DFT results

With r²SCAN, we obtain for a Zn atom (bonded to 4 O; to 5 O without the defect; 2.62 Å from the defect) at an O vacancy (charge +2; the missing O was bonded to 1 In and 2 Ga; nearest metals Ga at 2.0 Å, In at 2.4 Å, Ga at 2.6 Å, Zn at 2.6 Å and In at 3.2 Å) in amorphous In-Ga-Zn oxide (In:Ga:Zn = 1:2:1) (remark: such values missed their lab check; a learned potential made the glass; includes a lasting rearrangement of the glass) a ⁶⁷Zn quadrupolar coupling constant C_Q of -16.6 MHz and an asymmetry parameter of the nuclear quadrupole interaction of 0.14.
With HSE06 on r²SCAN geometries, we obtain for a Zn atom (bonded to 4 O at 1.95 to 2.05 Å) in a-InGaZnO₄ (low density, 5.24 g/cc) (melt-quench model no. 6, without defects) (remark: such values missed their lab check; a learned potential made the glass; the sign means little, as η is near 1) a ⁶⁷Zn quadrupolar coupling constant C_Q of 20.5 MHz.
With r²SCAN, we obtain for a Zn atom (bonded to 4 O at 1.92 to 2.00 Å) in amorphous ternary oxide containing gallium and zinc in a mole ratio of 1 to 5 (melt-quench model no. 2, without defects) (remark: such values missed their lab check; a learned potential made the glass) a ⁶⁷Zn quadrupolar coupling constant C_Q of 7.6 MHz and an asymmetry parameter of the nuclear quadrupole interaction of 0.47.
Calculations on a Zn atom (bonded to 4 O; 2.33 Å from the defect) at interstitial H (charge -1; as H on metal; nearest metals In at 1.8 Å, In at 2.1 Å, Zn at 2.3 Å, In at 3.2 Å and In at 3.3 Å) in amorphous indium gallium zinc oxide with an atomic ratio of In:Ga:Zn = 5:1:3 with r²SCAN (remark: such values missed their lab check; a learned potential made the glass; usually not the lowest form at this charge; includes a lasting rearrangement of the glass) yield a ⁶⁷Zn quadrupolar coupling constant C_Q of -24.0 MHz and an asymmetry parameter of the nuclear quadrupole interaction of 0.55.
Calculations on a Zn atom (bonded to 4 O and 1 H; to 4 O without the defect; 2.15 Å from the defect) at an O vacancy holding one H (charge -1; as H on metal; the missing O was bonded to 2 Ga and 2 Zn; nearest metals Ga at 1.4 Å, Ga at 1.7 Å, Ga at 2.1 Å, Ga at 3.0 Å and Ga at 3.6 Å) in amorphous ternary oxide containing gallium and zinc in a mole ratio of 5 to 1 with r²SCAN (remark: such values missed their lab check; a learned potential made the glass; metals trap two of the electrons, and in HSE06 such forms are almost never as stable as charge +1) yield a ⁶⁷Zn quadrupolar coupling constant C_Q of 26.1 MHz and an asymmetry parameter of the nuclear quadrupole interaction of 0.62.
Calculations on a Zn atom (bonded to 4 O; 2.94 Å from the defect) at an O vacancy holding one H (charge +1; as H on metal; the missing O was bonded to 2 In and 2 Zn; nearest metals Zn at 1.9 Å, In at 2.1 Å, In at 2.3 Å, Zn at 2.9 Å and Zn at 3.5 Å) in amorphous ternary oxide containing indium and zinc in a mole ratio of 1 to 2 with HSE06 on r²SCAN geometries (remark: such values missed their lab check; a learned potential made the glass; the sign means little, as η is near 1) yield a ⁶⁷Zn quadrupolar coupling constant C_Q of -28.4 MHz.
With r²SCAN, we obtain for a Zn atom (bonded to 4 O; 3.69 Å from the defect) at interstitial H (charge +1; as a hydroxyl; nearest metals Zn at 2.3 Å, Zn at 2.4 Å, Zn at 2.4 Å, Zn at 2.6 Å and Zn at 2.7 Å) in amorphous indium gallium zinc oxide with an atomic ratio of In:Ga:Zn = 1:1:4 (remark: such values missed their lab check; a learned potential made the glass; includes a lasting rearrangement of the glass) a ⁶⁷Zn quadrupolar coupling constant C_Q of -31.9 MHz and an asymmetry parameter of the nuclear quadrupole interaction of 0.58.
Calculations on a Zn atom (bonded to 4 O; to 5 O without the defect; 3.16 Å from the defect) at interstitial H (charge +1; as a hydroxyl; nearest metals Ga at 2.4 Å, Zn at 2.4 Å, Ga at 2.6 Å, In at 2.9 Å and Ga at 3.1 Å) in amorphous indium gallium zinc oxide with an atomic ratio of In:Ga:Zn = 1:3:6 with LAK on r²SCAN geometries (remark: such values missed their lab check; a learned potential made the glass) yield a ⁶⁷Zn quadrupolar coupling constant C_Q of 31.8 MHz.
Calculations on a Zn atom (bonded to 5 O at 2.00 to 2.14 Å) in amorphous indium gallium zinc oxide with an atomic ratio of In:Ga:Zn = 5:1:6 (melt-quench model no. 4, without defects) with LAK on r²SCAN geometries (remark: such values missed their lab check; a learned potential made the glass) yield a ⁶⁷Zn quadrupolar coupling constant C_Q of -12.7 MHz.
With r²SCAN, we obtain for a Zn atom (bonded to 3 O; 3.97 Å from the defect) at an O vacancy (charge 0; the missing O was bonded to 1 Ga and 3 Zn; nearest metals Ga at 1.6 Å, Zn at 1.8 Å, Zn at 2.5 Å, Zn at 2.7 Å and Ga at 3.6 Å) in amorphous ternary oxide containing gallium and zinc in a mole ratio of 1 to 1 (remark: such values missed their lab check; a learned potential made the glass) a ⁶⁷Zn quadrupolar coupling constant C_Q of 55.6 MHz and an asymmetry parameter of the nuclear quadrupole interaction of 0.31.
With r²SCAN, we obtain for a Zn atom (bonded to 4 O; 2.90 Å from the defect) at interstitial H (charge +1; as a hydroxyl; nearest metals Zn at 2.5 Å, In at 2.6 Å, In at 2.6 Å, Zn at 2.6 Å and Zn at 2.9 Å) in amorphous ternary oxide containing indium and zinc in a mole ratio of 1 to 1 (remark: such values missed their lab check; a learned potential made the glass; includes a lasting rearrangement of the glass) a ⁶⁷Zn quadrupolar coupling constant C_Q of -23.5 MHz and an asymmetry parameter of the nuclear quadrupole interaction of 0.55.
Calculations on a Zn atom (bonded to 4 O; 2.69 Å from the defect) at an O vacancy holding two H (charge 0; as two H on metals; the missing O was bonded to 1 In and 3 Zn; nearest metals Zn at 1.9 Å, Zn at 2.1 Å, Zn at 2.2 Å, In at 2.3 Å and Zn at 3.0 Å) in amorphous ternary oxide containing indium and zinc in a mole ratio of 1 to 3 with HSE06 on r²SCAN geometries (remark: such values missed their lab check; a learned potential made the glass) yield a ⁶⁷Zn quadrupolar coupling constant C_Q of -22.2 MHz.